DFT results

formula; symmetry; case; method; remark; result
regular Hf-O bond near the interface of orthorhombic Hf0.5Zr0.5O2(100) on amorphous SiO2; -; 0.2 Å into the orthorhombic Hf0.5Zr0.5O2 from interface 1, total charge 0, reaction: among the atoms of Hf-O + H2O, a step that breaks Hf-O, O-Si and O-H and forms O-H; DFT-r2SCAN; "one path at one site in one model; a more direct path may be much lower; not checked against measurements"; "forward activation energy 0.97 eV; barrier height for the reverse reaction 0.75 eV"
fluorinated anatase TiO2(101), with 5.2 terminal F and 5.2 bridging F per nm²; -; -; r2SCAN ΔSCF on r2SCAN+rVV10 geometries; its lab check passed, but had no case like this; vacuum-referenced O 1s XPS binding energy of the interior component at a depth of roughly 8 Å (calibrated to a single measured peak) 537.34 eV
methyl-terminated OSG (SiCOH) with Me/Si = 1.0 (Si22C22O33H66 cell); -; reaction Si-CH3 + H2O → Si-OH + CH4 of one molecule with one Si-CH3 bond, scission of a representative 1.84 Å bond, with 3 O and 1 C around the attacked silicon and 3 H and 1 Si around the leaving carbon, whose other bonds lie 111°, 111° and 111° from it; r2SCAN+rVV10; the glass is a bond-switching model; "ZPVE contribution to the reactant-complex energy (w.r.t. the infinitely separated molecule and glass) 0.09 eV; ZPE(TS) − ZPE(free gas) − ZPE(empty glass) -0.03 eV; reaction zero-point correction ΔZPE (vs. free gas and empty glass, by-product outgassed) 0.04 eV"
wurtzite gallium nitride; P6_3mc; fluorine-for-nitrogen substitution, charge +1, spin 1/2, about Cs symmetry, nucleus: F with 3 Ga at 2.05 to 2.07 Å, part of the defect, 2.67 Å from the atom with the most spin; DD-PBE0 on HSE06 geometries; this charge is never the stable one; "isotropic ¹⁹F hyperfine coupling constant 1528 MHz; ¹⁹F dipolar hyperfine coupling T (A∥ = A_iso + 2T) 86.7 MHz; local spin population from Voronoi analysis 0.134 electrons"
otherwise H-terminated 4H-SiC(000-1) with bilayer steps; -; reaction H(g) + SiH3* → SiH2* + H2(g) (abstraction by a radical) at a surface Si atom at a step's edge, H on an adjacent Si, 2.62 nm² surface cell; ωB97M-V//r2SCAN+rVV10; "r2SCAN+rVV10 missed its lab check on barriers; no saddle was found"; overall activation energy, largest rise from any state to a later one, with desorption included 0.04 eV
silanol-terminated SiO2(101) in the α-cristobalite structure, αOH = 4.9 OH/nm² (single silanols only); -; "reaction O-SiMe3* + H2O2 → O-SiMe2(OMe)* + H2O (oxidant's insertion; following O-H* + SiMe3(NMe2) → O-SiMe3* + HNMe2; the grafted Si is bonded to one O of the surface), A = 1.63 nm² per surface cell"; transition-state theory on r2SCAN+rVV10; not checked against measurements; "lg(r/s⁻¹) per free surface site, gas → TS, 1 Torr, 100 °C -7.5; lg(r/s⁻¹) per free surface site, gas → TS, 1 Torr, 200 °C -5.9; lg(r/s⁻¹) per free surface site, gas → TS, 1 Torr, 300 °C -4.9; lg(r/s⁻¹) per free surface site, gas → TS, 1 Torr, 400 °C -4.1; log10(k/s⁻¹) from the adsorbed state at 100 °C -5.3; log10(k/s⁻¹) from the adsorbed state at 200 °C -1.7"
polar orthorhombic Hf0.5Zr0.5O2 (space group 29) with cation-site Mg at 3.12% and compensating O vacancies on 1.56% of the O sublattice; -; (111) epitaxial film, biaxial strain of -2%, alloy modelled by one Zr16Hf15MgO63 SQS, spatially uniform switching via a tetragonal structure; r2SCAN+rVV10; "this method missed its lab check; the tetragonal structure is distorted; real films switch at far lower fields"; "intrinsic coercive field for forward switching, from the steepest slope of the energy path 12.1 MV/cm; theoretical intrinsic coercivity from the steepest slope of the polarization-reversal path, backward 8.7 MV/cm"
amorphous SiOCN with 11 at.% H (Si40O40N18C10H14 model); -; one NH3 molecule, at one cell's bottleneck, in a ring of 8 Si, 2 C, 1 N and 5 O atoms, centred 2.22 Å from the nearest atom of the undisturbed glass, closest contact H to N 1.91 Å; transition-state theory on r2SCAN+rVV10; "not checked against measurements; the glass is a bond-switching model; uncertain by an order of magnitude or more; a real film may be far more permeable"; "log10 of that cell's dilute-gas permeability in mol/(m s Pa) at 200 °C -20.8; log10 of that cell's dilute-gas permeability in mol/(m s Pa) at 400 °C -19.2"
amorphous In-Ga-Zn oxide (In:Ga:Zn = 3:1:2); -; "O vacancy holding one H (charge 0; with one electron trapped on metals)"; DFT-r2SCAN; "not checked against measurements; a learned potential made the glass; such forms are almost never the stable ones; most sites may ionize in a larger cell"; "rms width of the whole ESR spectrum from In, Ga and H hyperfine splittings (mean of 4 sites) 425.2 mT; narrowest overall EPR linewidth (standard deviation) from In, Ga and H hyperfine interactions across 4 sites 64.5 mT; second-moment width √M2 of the whole EPR spectrum from In, Ga and H hyperfine couplings (highest of 4 sites) 707.9 mT; 1σ scatter over 4 sites in the square root of the second central moment of the full ESR spectrum from In, Ga and H hyperfine splittings 294.7 mT"
zinc-blende aluminum antimonide; -; boron-for-antimony substitution, q = -2, n_def = 1 × 10²⁰ cm⁻³, no scattering by free carriers; HSE06 (partly with r2SCAN force constants) + T-matrix and Boltzmann transport; "the same calculation in r2SCAN missed its lab check on dopants that give free carriers; the defect's scattering is probably a little low"; "lattice thermal conductivity at room temperature with a boundary scattering length of 20 nm 4.23 W/m·K; lattice thermal conductivity at room temperature with a boundary scattering length of 100 nm 8.60 W/m·K; lattice thermal conductivity at room temperature with a boundary scattering length of 1000 nm 16.9 W/m·K"
Si(111), with one H on each top Si atom; -; etch step (*Si)GeH3 + HF(g) → *SiH + GeH3F(g) (HF breaking the last Ge-Si back bond), 1.15 nm² cell; ωB97M-V//r2SCAN+rVV10 with a CCSD(T) cluster correction; not checked against measurements; "ΔE_ads before reaction (negative if bound) -0.12 eV; ΔE (separated reactants → separated products) 0.06 eV; ΔE from separated reactants to adsorbed products, prior to desorption -0.08 eV; energy of the desorbed gaseous product relative to its adsorbed state 0.14 eV"
Ru (ruthenium); P6_3/mmc; adsorbed atomic O on the (0001) surface, unreconstructed, with the A step (close-packed, with a square microfacet), on the vicinal (01-19) surface with terraces 10.5 Å wide on average, between A and B steps in turn, one O per 8.1 Å of step, with O at the step, in an hcp hollow, bonded to 1 Ru of the terrace and 2 Ru of the step's foot; DFT-PBEsol; "not checked against measurements; on a coarse k-mesh; may be a saddle"; energy above the most favorable binding site at the step 0.29 eV
gaseous CF3OCHF2; -; name: difluoromethyl trifluoromethyl ether; CCSD(T)//ωB97X-D3(BJ); the ion is at best metastable; adiabatic IP 12.79 eV
amorphous HfO2 with 6.7 OH/nm²; -; "reaction O-H* + HfCp(NMe2)3 → O-Hf(C5H5)(NMe2)2* + HNMe2 (HfCp(NMe2)3 = (cyclopentadienyl)tris(dimethylamido)hafnium) at a full inhibitor layer of pivalic acid (bound by tBuCOOH + OH* → C5H9O2* + H2O; 3.3 per nm²), A = 1.19 nm² per cell"; rev-vdW-DF2//r2SCAN+rVV10; "not checked against measurements; a surface atom is drawn up, over an unknown barrier; one patch of a glass that a learned potential made"; "ΔE, separated reactants → adsorbed products 1.33 eV; reaction energy between isolated reactants and isolated products 1.09 eV"
fluorine-terminated m-ZrO2(-111) with a F surface density of 18.0 nm⁻²; -; reaction ZrI3* + F* + HI(g) → ZrI4* + HF(g) at a top Zr atom (originally bonded to already come out onto the surface, 6.4 Å from its site, and has 6 F), rebuilt surface, 1.33 nm² simulation cell; HSE06-D3(BJ)//r2SCAN+rVV10; "not checked against measurements; a state may be metastable; includes a rearrangement of the surface; the surface has many rebuilt forms, and lower ones may exist; the surface is metastable, as it has a lower form"; reaction energy of the ligand's uptake 0.18 eV
Al5Mo; R-3c; Mo-rich by 0.2 at.%; PBEsol + transition-state theory with r2SCAN vibrations; "the same calculation in r2SCAN missed its lab check on diffusion in compounds; a lower path may exist"; "activation energy for net-transport (non-tracer) diffusion of Mo along the c axis at 300 °C 2.65 eV; log₁₀(Dc / cm² s⁻¹) for net Mo transport at 100 °C (non-tracer) -39.3; log₁₀(Dc / cm² s⁻¹) for net Mo transport at 300 °C (non-tracer) -26.8; log₁₀(Dc / cm² s⁻¹) for net Mo transport at 400 °C (non-tracer) -23.3"